DFT results

According to r2SCAN, an O atom (bonded to 1 Ga and 3 Zn; 2.60 Å from the defect) at an O vacancy with one H 2.9 Å away (charge -1; as H on metal; the missing O was bonded to 1 In, 1 Ga and 2 Zn; the metals nearest to the vacant site are Ga at 1.7 Å, In at 1.9 Å, Zn at 2.2 Å, Zn at 2.3 Å and In at 3.6 Å) in amorphous 3:2:1 indium-gallium-zinc oxide (remark: such values missed their lab check; a learned potential made the glass; it may ionize in a larger cell; metals trap two of the electrons, and in HSE06 such forms are almost never as stable as charge +1; the sign means little, as η is near 1) has a ¹⁷O QCC (C_Q) of 2.40 MHz and an asymmetry parameter of the nuclear quadrupole interaction of 0.99.
According to LAK on r2SCAN geometries, an O atom (bonded to 2 Ga and 1 Zn at 1.84 to 2.03 Å) in amorphous Ga-Zn oxide (Ga:Zn = 1:1) (defect-free, quenched sample 8) (remark: such values missed their lab check; a learned potential made the glass) has a ¹⁷O QCC (C_Q) of 5.11 MHz.
According to LAK on r2SCAN geometries, an O atom (bonded to 2 Ga and 1 Zn at 1.81 to 2.04 Å) in amorphous In-Ga-Zn oxide (In:Ga:Zn = 1:4:1) (defect-free, quenched sample 6) (remark: such values missed their lab check; a learned potential made the glass) has a ¹⁷O QCC (C_Q) of 4.48 MHz.
At the r2SCAN level, an O atom (bonded to 3 In and 1 Ga; to 2 In and 1 Ga without the defect; 2.83 Å from the defect) at interstitial H (charge -1; as H on metal; nearest metals In at 1.8 Å, In at 1.9 Å, Ga at 2.6 Å, Ga at 3.0 Å and Ga at 3.1 Å) in amorphous In-Ga oxide (In:Ga = 1:2) (remark: such values missed their lab check; a learned potential made the glass; usually not the lowest form at this charge; includes a lasting rearrangement of the glass) shows a ¹⁷O QCC (C_Q) of 3.05 MHz and an asymmetry parameter of the nuclear quadrupole interaction of 0.42.